First-principles data

Task: estimate the PBEsol ΔSCF on r2SCAN geometries result for an Al–F defect pair (Al_{Ga}–F_{O}) in IGZO (InGaZnO4) (P2/m, monoclinic) (Ga and Zn ordered in rows, charge +1, on the O site with 1 Ga at 1.94 Å and 3 In at 2.21 to 2.23 Å, atom: F with 1 Al at 2.04 Å and 3 In at 2.39 to 2.43 Å, part of the defect) (remark: such values missed their lab check, which had only other elements).
Answer: core-level F 1s binding-energy shift (relative to F on O's site at charge +1) -0.01 eV